DFT results

formula	space group	case	functional	remark	⁹¹Zr anisotropic hyperfine coupling constant b (A∥ = a + 2b) [MHz]
ordered Hf0.5Zr0.5O2	Pc	complex formed by substitutional Al on the Hf site and substitutional La on the Hf site, polar orthorhombic phase, Hf and Zr in alternate (001) planes, charge -1, spin 1/2, about C1 symmetry, nucleus: Zr with 7 O at 2.06 to 2.29 Å, 3.55 Å from the atom with the most spin	DD-PBE0 on HSE06 geometries	this charge is never the stable one; the isotropic part lacks core polarization	-0.46
zircon-type ZrSiO4	-	complex formed by a vacant O site and a vacant O site, charge -3, spin 1/2, about C1 symmetry, nucleus: Zr with 6 O at 2.13 to 2.72 Å and 1 Zr at 3.09 Å, 3.09 Å from the atom with the most spin	PBEsol on HSE06 geometries	hardly checked against measurements for such a metal; the orbital term is left out, and may be large; the isotropic part lacks core polarization	-10.5
m-zirconium oxide	-	complex formed by substitutional C on the O site and substitutional Y on the Zr site, charge 0, spin 1/2, on the O site with 3 Zr at a mean 2.09 Å, about C1 symmetry, nucleus: Zr with 7 O at 2.07 to 2.26 Å, 3.12 Å from the atom with the most spin	r2SCAN on HSE06 geometries	the isotropic part lacks core polarization; in a test radical the isotropic part was over 25% off the all-electron value	-0.98
wurtzite aluminum nitride	P63mc	complex formed by substitutional Sc on the Al site and substitutional Zr on the Al site, charge 0, spin 1/2, about C1 symmetry, nucleus: Zr with 4 N at 2.04 to 2.12 Å, part of the defect and with the most spin	HSE06	hardly checked against measurements for such a metal; the orbital term is left out, and may be large; the isotropic part lacks core polarization	-26.4
baddeleyite-type hafnium dioxide	-	complex formed by substitutional La on the Hf site and substitutional Zr on the Hf site, charge +1, spin 1, about C1 symmetry, nucleus: Zr with 7 O at 2.05 to 2.20 Å, part of the defect, 2.05 Å from the atom with the most spin	HSE06	the isotropic part lacks core polarization	-0.37
A-type lanthanum(III) oxide	-	complex formed by substitutional Zr on the La site and a vacant O site, charge 0, spin 1/2, on the O site with 4 La at a mean 2.39 Å, about Cs symmetry, nucleus: Zr with 4 O at 2.06 to 2.24 Å, part of the defect and with the most spin	HSE06	hardly checked against measurements for such a metal; this charge is never the stable one; the isotropic part lacks core polarization	-4.40
alpha-quartz SiO2	P3221	S on O's site next to Zr on Si's site, charge +3, spin 1/2, about C1 symmetry, nucleus: Zr with 6 O at 1.88 to 2.63 Å, part of the defect, 3.82 Å from the atom with the most spin	DD-PBE0 on HSE06 geometries	the isotropic part lacks core polarization	-0.24